- the reaction SiIOCH(CH3)2* → SiOCH(CH3)2* + I* on Si-terminated C54-TiSi2(111): harmonic transition-state theory on rev-vdW-DF2 (remark: this method missed its lab check on barriers; no saddle, as the path falls straight to the products) log10 of the forward rate constant in s⁻¹ (200 °C) 9.3, log10 of the forward rate constant in s⁻¹ (300 °C) 9.9, log10 of the forward rate constant in s⁻¹ (400 °C) 10.3, log10 of the backward rate constant in s⁻¹ (300 °C, per site at unit coverages) 9.8
- the reaction NH3* → NH2* + H* on Ru(10-15) precovered with 5.9 C2H5 per nm², 1.35 nm² cell: harmonic transition-state theory on optB88-vdW//rev-vdW-DF2 (remark: the same calculation in rev-vdW-DF2 missed its lab check on clean surfaces' barriers; the layer has a lower arrangement that the search missed; the layer rearranges into a higher form than its reference, and a lower one may exist; the search may have missed a lower arrangement of the layer) log10 of the forward rate constant in s⁻¹ (200 °C) 4.1, log10 of the forward rate constant in s⁻¹ (300 °C) 5.6, log10 of the forward rate constant in s⁻¹ (400 °C) 6.7